Calculated properties

the gas-phase insertion SiHCl3 + SiCl2 → SiHCl2SiCl3 / PBE0-D3(BJ)//ωB97X-D3(BJ) / enthalpy change from reactants to products at 298 K: -150.1 kJ/mol
gas-phase reaction between AlH(CH$_3$)$_2$ and SiCl$_2$ yielding the insertion product Al(SiHCl$_2$)(CH$_3$)$_2$ / ωB97M-V//ωB97X-D3(BJ) / enthalpy change from reactants to products at 298 K: -130.3 kJ/mol / reaction free energy ΔG at 100 °C and 1 bar: -74.0 kJ/mol / reaction free energy ΔG at 200 °C and 1 bar: -57.8 kJ/mol / reaction free energy ΔG at 300 °C and 1 bar: -41.6 kJ/mol / reaction free energy ΔG at 400 °C and 1 bar: -25.4 kJ/mol
the gas-phase reaction dmbd → CH3C(CH2)C(CH2)CH2 + H, dmbd: 2,3-dimethylbutadiene / RPBE//PBE0-D3(BJ) (remark: not checked against measurements) / molar enthalpy of reaction at 298 K: 349.8 kJ/mol
gas-phase reaction CH3CH2SH + cyclo[OSiH2OSiH2] → CH3CH2SSiH2OSiH2OH, second reactant: a molecular model of a siloxane ring of two Si; surface modeled: silica / PW6B95-D3(BJ)//ωB97X-D3(BJ) (remark: not checked against measurements) / enthalpy change from reactants to products at 298 K: -80.9 kJ/mol
gas-phase reaction ZrCp(NMe2)3 + NH3 → Zr(NH2)(NMe2)3 + CpH / ωB97M-V//PBE0-D3(BJ) (remark: not checked against measurements) / reaction enthalpy change, ΔH$_{rxn}$ (298 K): 96.3 kJ/mol / ΔG$_{rxn}$ at 298 K and 1 bar: 79 kJ/mol / ΔG$_{rxn}$ at 500 K and 1 bar: 68 kJ/mol / ΔG$_{rxn}$ at 700 K and 1 bar: 57 kJ/mol
gas-phase reaction Ru(chd)(CO)2 + HOSiH2OSiH2OH → RuH(OSiH2OSiH2OH)(chd)(CO)2, second reactant: a molecular model of a pair of neighbouring silanols; surface modeled: silica; chd: 1,3-cyclohexadiene / PW6B95-D3(BJ)//ωB97X-D3(BJ) (remark: not checked against measurements; the new group bends back onto the metal, which a surface may not allow) / enthalpy change from reactants to products at 298 K: -39.0 kJ/mol
the gas-phase abstraction InCl3 + SiCl3 → InCl2 + SiCl4 / PBE0-D3(BJ)//ωB97X-D3(BJ) / enthalpy change from reactants to products at 298 K: -95.9 kJ/mol
gas-phase reaction ScEt3 + NH3 → ScEt2(NH2) + C2H6 / ωB97M-V//PBE0-D3(BJ) (remark: not checked against measurements) / reaction enthalpy change, ΔH$_{rxn}$ (298 K): -123.5 kJ/mol / ΔG$_{rxn}$ at 298 K and 1 bar: -122 kJ/mol / ΔG$_{rxn}$ at 500 K and 1 bar: -122 kJ/mol / ΔG$_{rxn}$ at 700 K and 1 bar: -123 kJ/mol
gas-phase reaction CH3NHCN → CH3 + NHCN / RPBE//PBE0-D3(BJ) / molar enthalpy of reaction at 298 K: 269.7 kJ/mol
gas-phase reaction WO2I → WOI + O / ωB97M-V//PBE0-D3(BJ) (remark: not checked against measurements) / molar enthalpy of reaction at 298 K: 666.0 kJ/mol
gas-phase reaction Mg(NiPr2)2 → Mg(NHiPr)(NiPr2) + propene / ωB97M(2)//PBE0-D3(BJ) (remark: not checked against measurements) / reaction enthalpy change, ΔH$_{rxn}$ (298 K): 80.7 kJ/mol
gas-phase reaction Ru(EtCp)(dmpd) → Ru(cyclo[C(CH2)CHCHCHCH])(dmpd) + CH3, dmpd: 2,4-dimethylpentadienyl / ωB97M(2)//PBE0-D3(BJ) (remark: not checked against measurements) / molar enthalpy of reaction at 298 K: 345.1 kJ/mol
gas-phase reaction Al(CH3CH(CH2)CH3)2I → AlH(CH3CH(CH2)CH3)I + CH3C(CH2)CH3 / optB88-vdW//PBE0-D3(BJ) (remark: the same calculation in ωB97M-V missed its lab check) / molar enthalpy of reaction at 298 K: 99.5 kJ/mol
the gas-phase abstraction Nb(CH3)3Cl2 + H → Nb(CH3)3Cl + HCl / PBE0-D3(BJ)//ωB97X-D3(BJ) (remark: the same calculation in ωB97M-V missed its lab check on transition metals' reaction enthalpies) / enthalpy change from reactants to products at 298 K: -50.9 kJ/mol
vapor-phase ligand metathesis of Rh(CH$_2$CHCH$_2$)(CO)$_2$ with Si$_2$H$_6$ giving RhH(CO)$_2$ and CH$_2$CHCH$_2$SiH$_2$SiH$_3$ / ωB97M-V//ωB97X-D3(BJ) (remark: not checked against measurements) / enthalpy change from reactants to products at 298 K: 110.7 kJ/mol / reaction free energy ΔG at 100 °C and 1 bar: 93.6 kJ/mol / reaction free energy ΔG at 200 °C and 1 bar: 89.3 kJ/mol / reaction free energy ΔG at 300 °C and 1 bar: 85.0 kJ/mol / reaction free energy ΔG at 400 °C and 1 bar: 80.8 kJ/mol
gas-phase reaction CF2CCHCCF → CFCCHCCF + F / ωB97M(2)//PBE0-D3(BJ) (remark: not checked against measurements) / molar enthalpy of reaction at 298 K: 455.3 kJ/mol
gas-phase reaction SiH3OCH(CH2N(CH3)2)(CH3) → Hdmap + SiH2, Hdmap: 1-dimethylamino-2-propanol / optB88-vdW//PBE0-D3(BJ) (remark: not checked against measurements) / molar enthalpy of reaction at 298 K: 310.9 kJ/mol
homogeneous gas-phase protolytic reaction between NbF$_5$ and HCl producing NbClF$_4$ and HF / PBE0-D3(BJ)//ωB97X-D3(BJ) (remark: the same calculation in ωB97M-V missed its lab check on transition metals' reaction enthalpies) / enthalpy change from reactants to products at 298 K: 24.7 kJ/mol
gas-phase reaction AlCl3 + H2O → AlCl2(OH) + HCl / CCSD(T)//PBE0-D3(BJ) (remark: not checked against measurements) / reaction enthalpy change, ΔH$_{rxn}$ (298 K): 14.1 kJ/mol
gas-phase addition reaction of WOCl$_4$ with N$_2$H$_4$ giving W(NH$_2$NH)(OH)Cl$_4$ / r2SCAN-D4//ωB97X-D3(BJ) (remark: not checked against measurements) / enthalpy change from reactants to products at 298 K: -42.4 kJ/mol
the gas-phase abstraction AlH(CH3)2 + Cl → Al(CH3)2 + HCl / CCSD(T)//ωB97X-D3(BJ) / enthalpy change from reactants to products at 298 K: -69.8 kJ/mol
gas-phase reaction RuOF3 → RuOF2 + F / r2SCAN-D4//PBE0-D3(BJ) (remark: not checked against measurements; a ground state's spin is unsure) / molar enthalpy of reaction at 298 K: 337.2 kJ/mol
the gas-phase oxidative addition Co(CO)3 + SiH2Cl2 → CoH(SiHCl2)(CO)3 / r2SCAN-D4//ωB97X-D3(BJ) (remark: the same calculation in ωB97M-V missed its lab check on transition metals' reaction enthalpies; the bond is only partly broken in the product) / enthalpy change from reactants to products at 298 K: -76.7 kJ/mol
gas-phase reaction VO(OiPr)3 + H2O → VO(OH)(OiPr)2 + iPrOH / CCSD(T)//PBE0-D3(BJ) (remark: not checked against measurements) / reaction enthalpy change, ΔH$_{rxn}$ (298 K): 26.1 kJ/mol
gas-phase reaction HfCpCl3 + Si(CH3)(OSiH3)3 → Hf(CH3)CpCl2 + SiCl(OSiH3)3, second reactant: a molecular model of a methyl; surface modeled: a low-k organosilicate / r2SCAN-D4//ωB97X-D3(BJ) (remark: not checked against measurements) / enthalpy change from reactants to products at 298 K: 101.9 kJ/mol
the gas-phase oxidative addition WCp2 + HCl → WHCp2Cl / PBE0-D3(BJ)//ωB97X-D3(BJ) (remark: the same calculation in ωB97M-V missed its lab check on transition metals' reaction enthalpies; strong spin-orbit coupling is left out) / enthalpy change from reactants to products at 298 K: -220.1 kJ/mol
gas-phase reaction Al(acac)Cl2 → AlCl2 + acac, acac: acetylacetonate / RPBE//PBE0-D3(BJ) (remark: not checked against measurements) / molar enthalpy of reaction at 298 K: 500.6 kJ/mol
gas-phase reaction BH2(iPr) → BH3 + propene / ωB97M-V//PBE0-D3(BJ) (remark: not checked against measurements) / reaction enthalpy change, ΔH$_{rxn}$ (298 K): 126.4 kJ/mol / ΔG$_{rxn}$ at 298 K and 1 bar: 83 kJ/mol / ΔG$_{rxn}$ at 500 K and 1 bar: 54 kJ/mol / ΔG$_{rxn}$ at 700 K and 1 bar: 25 kJ/mol
the gas-phase oxidative addition Mo(CH2CHCH2)Cp(CO) + HCl → MoH(CH2CHCH2)CpCl(CO) / PBE0-D3(BJ)//ωB97X-D3(BJ) (remark: the same calculation in ωB97M-V missed its lab check on transition metals' reaction enthalpies; a species has a lower, rearranged form) / enthalpy change from reactants to products at 298 K: -129.3 kJ/mol
gas-phase ligand exchange Al(CH3)2Cl + Al(CH3)2Cl → Al(CH3)Cl2 + Al(CH3)3 / ωB97M-V//ωB97X-D3(BJ) (remark: not checked against measurements) / enthalpy change from reactants to products at 298 K: 17.8 kJ/mol / reaction free energy ΔG at 100 °C and 1 bar: 21.2 kJ/mol / reaction free energy ΔG at 200 °C and 1 bar: 22.1 kJ/mol / reaction free energy ΔG at 300 °C and 1 bar: 23.0 kJ/mol / reaction free energy ΔG at 400 °C and 1 bar: 23.8 kJ/mol
gas-phase reaction Zr(OMe)3(OiPr) → ZrH(OMe)3 + Me2CO / ωB97M(2)//PBE0-D3(BJ) (remark: not checked against measurements) / reaction enthalpy change, ΔH$_{rxn}$ (298 K): 217.1 kJ/mol
the gas-phase reaction SiH3(NMe2) → SiH(NMe2) + H2 / PBE0-D3(BJ) / reaction enthalpy change, ΔH$_{rxn}$ (298 K): 156.1 kJ/mol / reaction entropy at 298 K and 1 bar: 110 J/(mol K)